Calculated properties

With r²SCAN + T-matrix and Boltzmann transport, we obtain for Fe on C's site in 3C-SiC (F-43m) (charge +1, 1 unpaired electron, Fe relaxed off the site, like an interstitial beside a vacancy, no free-carrier scattering, 1e20 defects/cm³) (remark: this method missed its lab check on dopants that give free carriers; leaves out scattering by the defect's spin or reorientation; may not be converged in the phonon mesh) a κ_lat at room temperature with the defects modeled as pure mass disorder of 276 W/mK.